| Formula | Space group | Case | Functional | Remark | Result |
|---|---|---|---|---|---|
| Ru2ZnTe | Fm-3m | - | r²SCAN | - | density 10.92 g/cm³; cohesive energy 4.01 eV/atom; states at Fermi level 0.185 per eV per atom |
| Os2GeSi2 | Pbcn | - | GGA-PBEsol | - | formation energy -0.34 eV/atom |
| KInO2(10-14) slab | R-3m | - | r²SCAN | on (10−14), with the saddle 0.61 eV below the gas | barrier to splitting gaseous H2O in the try's functional 0.00 eV |
| RhPdCu2ZnAl3 | R3m | - | HSEsol | - | density 7.67 g/cm³; energy above competing phases 56 meV/atom |
| dolomite-type MgSn(BO3)2 | - | - | r²SCAN | - | mean electron effective mass 0.71 m_e |
| TaNbIr | Cmmm | (001) surface | RPBE | on the Nb6Ir5 side of (001), C next to Nb, H to Nb and Ta | energy of CH4's fragments side by side in RPBE -0.84 eV |
| CaPd2O5 | Cmcm | - | r²SCAN | - | density 5.95 g/cm³; energy above competing phases 79 meV/atom; cohesive energy 4.23 eV/atom |
| Ba23SrBi15O60(NO4) | R3m | - | r²SCAN | - | density 6.53 g/cm³; energy above competing phases 119 meV/atom; cohesive energy 4.48 eV/atom |
| TiHg3 | Cmcm | - | r²SCAN | - | largest atomic moment 1.21 μB; magnetisation 0.00 T; size of the spin polarisation at Fermi level 0.00 %; lead of parallel spins over the best other order -10.5 meV per magnetic atom |
| TaGaSi(151) slab | Cmcm | - | r²SCAN | - | surface energy 1.71 J/m2 |
| Lu15RuW8O48 | P2 | - | r²SCAN | the magnetic order is undecided | largest atomic moment 3.21 μB; magnetisation 0.07 T; lead of parallel spins over the best other order -1 meV per magnetic atom |
| CoRuP2(10-14) slab | P6_3/mmc | treated as non-magnetic | r²SCAN | perhaps lowered by a distortion | surface energy 1.00 J/m2 |